First-principles data

Compound  Space group  Method  Result
orthorhombic KBaPdAs  Pnma, orthorhombic  HSE06  calculated energy gap 0.71 eV
CsBr2F  P4/mmm  r2SCAN+rVV10  heat of formation -1.51 eV/atom
GdRuSi  P4/nmm  r2SCAN  calculated energy gap 0.00 eV
BaSrV2O6  P4/mmm  r2SCAN  mean atomic volume 11.8 A^3/atom